First-principles data

GeSi2N4 (Pm), -3% biaxial strain in the (100) plane; GGA-PBEsol; maximum distance from N to its first-shell neighbors 1.820 Å; perpendicular strain ε⊥ along the (100) normal 2.374 %
BAlNSb (Pmm2); GGA-PBEsol; maximum distance from N to its first-shell neighbors 1.562 Å
AlBN2 (Imm2, No. 44), -0.8% uniaxial strain along [010]; r2SCAN+D3(BJ); maximum distance from N to its first-shell neighbors 1.851 Å
Ti5Nb2N7 (C2/m), +0.75% biaxial strain in the (010) plane; GGA-PBE; maximum distance from N to its first-shell neighbors 2.206 Å; perpendicular strain ε⊥ along the (010) normal -0.507 %
NaNO2 (Imm2), +2% uniaxial strain along [010]; GGA-PBE; maximum distance from N to its first-shell neighbors 1.274 Å; average Poisson strain -0.604 %
ordered Hf0.2Ti0.8N (Immm, No. 71), at 12 GPa; GGA-PBE; maximum distance from N to its first-shell neighbors 2.177 Å; relative volume change -4.021 %
ZrNb2MoN4 (P2/m), +0.8% uniaxial strain along [010]; GGA-PBEsol; maximum distance from N to its first-shell neighbors 2.274 Å; average Poisson strain -0.210 %
CN7Ta8 (Pm, No. 6), -3% uniaxial strain along [100]; r2SCAN meta-GGA; maximum distance from N to its first-shell neighbors 2.161 Å; average Poisson strain 1.094 %
Nb2WCrN4 (Amm2), +1% biaxial strain in the (001) plane; GGA-PBEsol; maximum distance from N to its first-shell neighbors 2.204 Å; perpendicular strain ε⊥ along the (001) normal -0.543 %
In3N7Sc4 (C2/m, No. 12), +2% uniaxial strain along [010]; GGA-PBE; maximum distance from N to its first-shell neighbors 2.348 Å; average Poisson strain -0.543 %
Ag2NPS4 (Cm, No. 8), -0.8% biaxial strain in the (001) plane; PBE+D3(BJ); maximum distance from N to its first-shell neighbors 1.649 Å; perpendicular strain ε⊥ along the (001) normal 0.926 %
GeMg2N4Sn (Pc, No. 7), +1% biaxial strain in the (001) plane; GGA-PBEsol; maximum distance from N to its first-shell neighbors 2.122 Å; perpendicular strain ε⊥ along the (001) normal -0.807 %
ordered Sc0.25Al0.75N (Cm, No. 8), +1% biaxial strain in the (100) plane; r2SCAN meta-GGA; maximum distance from N to its first-shell neighbors 2.138 Å; perpendicular strain ε⊥ along the (100) normal -1.008 %
In5GaNAs5 (Cm), -1.5% uniaxial strain along [001]; GGA-PBEsol; maximum distance from N to its first-shell neighbors 1.978 Å; average Poisson strain 0.507 %
Sc2InAl2N5 (Immm); GGA-PBEsol; maximum distance from N to its first-shell neighbors 2.274 Å
WMo3N2 (Imm2); GGA-PBE; maximum distance from N to its first-shell neighbors 2.144 Å
TaNbCN (Pmm2), +1.2% biaxial strain in the (010) plane; GGA-PBEsol; maximum distance from N to its first-shell neighbors 2.292 Å; perpendicular strain ε⊥ along the (010) normal -0.654 %
CN3Nb3Ta (Pmm2, No. 25), +1% uniaxial strain along [001]; GGA-PBEsol; maximum distance from N to its first-shell neighbors 2.282 Å; average Poisson strain -0.236 %
N3TiZr2 (C2/m, No. 12), -2.4% uniaxial strain along [010]; GGA-PBE; maximum distance from N to its first-shell neighbors 2.309 Å; average Poisson strain 0.628 %
Hf3TiN2 (Amm2), -1.2% uniaxial strain along [001]; GGA-PBEsol; maximum distance from N to its first-shell neighbors 2.227 Å; average Poisson strain 0.244 %
MoNTi (Imma, No. 74), +0.5% uniaxial strain along [010]; GGA-PBEsol; maximum distance from N to its first-shell neighbors 2.139 Å; average Poisson strain -0.153 %
SnGeSi4N8 (Pm), -1.5% uniaxial strain along [001]; GGA-PBEsol; maximum distance from N to its first-shell neighbors 1.997 Å; average Poisson strain 0.395 %
C3N4Zr7 (C2/m, No. 12), -1.6% biaxial strain in the (001) plane; GGA-PBE; maximum distance from N to its first-shell neighbors 2.341 Å; perpendicular strain ε⊥ along the (001) normal 0.975 %
ordered Si0.5Ge2.5N4 (Pm, No. 6), +1.6% uniaxial strain along [010]; GGA-PBE; maximum distance from N to its first-shell neighbors 1.887 Å; average Poisson strain -0.309 %